DFT results

crystal & system & functional & remark & result \\
\hline
otherwise clean Si(001)-2×1 & reaction Al(CH3)2* → AlCH3* + CH3* (decomposition of an adsorbed fragment; the group's CH3 moves to a surface Si atom that is three or more bonds from its site, and its Al atom bonds to a surface Si atom that is two bonds from its site) at the two atoms of one dimer (Si-Al(CH3)2 and Si-CH3), 2.36 nm² cell & r2SCAN+rVV10 & not checked against measurements; the surface rearranged as it relaxed & reaction energy to the product, at the best site found -1.43 eV \\
amorphous SiO$_2$ with 4.1×10¹⁴ OH/cm² & reaction O-H* + HfCp2Cl2 → O-Hf(C5H5)2Cl* + HCl (HfCp2Cl2 = dichlorobis(cyclopentadienyl)hafnium) at a full inhibitor layer of acetic acid (bound by AcOH + OH* → C2H3O2* + H2O; 3.4 per nm²), supercell area of 1.45 nm² & HSE06-D3(BJ)//r2SCAN+rVV10 & not checked against measurements; a spectator ligand has slipped on or left its metal; one patch of a glass that a learned potential made; the slab has a lower form & reaction energy from the separated reactants to the adsorbed products 1.03 eV; ΔE$_{rxn}$ (separated reactants → separated products) 1.41 eV \\
pristine Co(0001) & reaction Ru(tmm)(CO)3 → Ru(tmm)(CO)2* + CO* (Ru(tmm)(CO)3 = tricarbonyl(trimethylenemethane)ruthenium) at a full inhibitor layer of butanethiol (bound by BuSH → C4H9S* + ½ H2; 6.1 per nm²), less one molecule per cell,, supercell area of 1.47 nm² & rev-vdW-DF2//r2SCAN+rVV10 & not checked against measurements; a spectator ligand has slipped on or left its metal & reaction energy from the separated reactants to the adsorbed products 0.50 eV \\
the reaction N2* → 2 N* on Ir(211) & - & rev-vdW-DF2 & not checked against measurements & surface reaction energy ΔE, each adsorbate in its own cell -0.30 eV \\
decomposition of surface-bound NCCN to 2 surface-bound CN fragments on the Mo(321) facet & - & RPBE//rev-vdW-DF2 & not checked against measurements & surface reaction energy ΔE, each adsorbate in its own cell -1.43 eV \\
amorphous Si$_3$N$_4$ with surface densities of 4.3 NH$_2$ and 4.3 NH per nm² & reaction [C5H7O2]* + Ru(PhEt)(Et-chd) → [C5H7O2]Ru(PhEt)* + Et-chd (Ru(PhEt)(Et-chd) = (1-ethyl-1,4-cyclohexadiene)(ethylbenzene)ruthenium) at a full inhibitor layer of acetylacetone (enol) (bound by Hacac + NH2* → C5H7O2* + NH3; 3.4 per nm²), less one molecule per cell,, supercell area of 1.16 nm² & optB88-vdW//r2SCAN+rVV10 & not checked against measurements; its edge-sharing tetrahedra may be unusually reactive; one patch of a glass that a learned potential made; the slab has a lower form & ΔE$_{rxn}$ (separated reactants → separated products) 2.02 eV \\
bare Cu(111) & reaction Hf(NMe2)4 → C8H23HfN4* + H* (by C-H scission; Hf(NMe2)4 = tetrakis(dimethylamido)hafnium) at a full inhibitor layer of iodoethane (bound by EtI → C2H5* + I*; 2.7 per nm²), 1.48 nm² cell & r2SCAN+rVV10 & not checked against measurements; a product has no bond to the surface, and might desorb; the inhibitors move aside, over an unknown barrier & reaction energy from the separated reactants to the adsorbed products 0.06 eV \\
decomposition of surface-bound CH to surface-bound carbon and hydrogen atoms on aluminum/scandium-terminated Al$_3$Sc(111) & - & rev-vdW-DF2 & not checked against measurements; an adsorbed atom has sunk below the surface & surface reaction energy ΔE, each adsorbate in its own cell -0.41 eV \\